Computed values

With r2SCAN+SOC, we obtain for a neutral carbon monovacancy (next to 6 Zr) in ScZrSnC in P3̄m1, No. 164 (periodic cell with 32 atoms) a density of states within about 0.4 eV of the Fermi level of 0.436 states/eV per atom.